Calculated properties

Crystal & Space group & Method & Conduction-band effective mass [m₀] \\
\hline
monoclinic CaO₄PbRb₂ & No. 10 & DFT (r2SCAN) & 0.36 \\